First-principles data

crystal & space group & system & theory & remark & Si-29 contact hyperfine constant [MHz] & ²⁹Si anisotropic HFCC A$_{aniso}$ (A∥ = A$_{iso}$ + 2A_aniso) [MHz] \\
\hline
alpha-quartz SiO$_{2}$ & P3$_{2}$21 & (P$_\text{Si}$–O$_\text{i}$) defect complex, charge 0, spin 1/2, about C2 symmetry, nucleus: Si with 4 O at 1.61 to 1.62 Å, 3.2 Å from the atom with the most spin, mean of 2 alike & DD-PBE0 on HSE06 geometries & the isotropic part lacks core polarization & 4.73 & -0.42 \\
β-Si$_{3}$N$_{4}$ & - & H$_\text{i}$, charge 0, spin 1/2, about C3h symmetry, nucleus: Si with 4 N at 1.73 to 1.74 Å, 2.68 Å from the atom with the most spin, mean of 3 alike & DD-PBE0 on HSE06 geometries & this charge is never the stable one; the isotropic part lacks core polarization & -2.48 & -0.49 \\
c-Si & - & (v$_\text{Si}$–v$_\text{Si}$) defect complex, charge -1, spin 1/2, about Cs symmetry, nucleus: Si with 4 Si at 2.36 Å, 9.69 Å from the atom with the most spin & r²SCAN on HSE06 geometries & the ground state is unsure; may not be the lowest state of this charge; may be spin-contaminated; not the lowest state that a search found; the isotropic part lacks core polarization & 23.8 & 3.79 \\
4H-SiC & - & C$_\text{i}$, 4H polytype, charge 0, spin 1, about Cs symmetry, nucleus: Si with 4 C at 1.85 to 1.89 Å, 5.33 Å from the atom with the most spin, mean of 4 alike & PBEsol on HSE06 geometries & the isotropic part lacks core polarization & -17.0 & -0.96 \\